Simulation summary

We ran r2SCAN+rVV10 on SnTl₂Te₅ in No. 140 and found that its calculated electronic band gap Eg with SOC included is 0.00 eV. Experimentally, SnTl2Te5 (phase not stated) has a band gap of 0.25 eV (Seebeck curve shape).